{"formula": "cubic InTiFe2", "sg": "Fm-3m, #225", "case": "(311)-oriented surface", "xc": "r2SCAN", "surface energy [J/m^2]": 1.8}
{"formula": "orthorhombic BiLa3O7", "sg": "Cmcm, #63", "case": "(001)-oriented surface", "xc": "r2SCAN+rVV10", "surface energy [J/m^2]": 1.2}